Simulation summary

compound; case; theory; remark; shortest distance from the molecule's H to the surface's Si [angstrom]; Mo height of the precursor above the pristine layer's top heavy atom [angstrom]; sum of the Bader net atomic charges over the adsorbed molecule [e]
amorphous SiO₂ with 4.1 OH/nm²; "tetrakis(dimethylamido)molybdenum adsorbed on a full inhibitor layer of (dimethylamino)trimethylsilane (bound by SiMe3(NMe2) + H* → SiC3H9* + C2H7N; 2.8 per nm²), less one molecule per cell,, simulation cell cross-section 1.45 nm²"; r2SCAN+rVV10; "one patch of a glass that a learned potential made; the slab has a lower form"; 3.06; 1.2; 0.02